{"formula": "tetragonal Zr3Te", "sg": "I-4", "xc": "r2SCAN+rVV10", "elongation of the equilibrium shape": 1, "flatness of the equilibrium shape": 1.11, "share of the equilibrium shape on its main form of face [%]": 27, "mean surface energy of the equilibrium shape [J/m²]": 1.58, "formation energy of a 5 nm particle [eV per atom]": -0.323, "sphericity of the equilibrium shape": 0.97}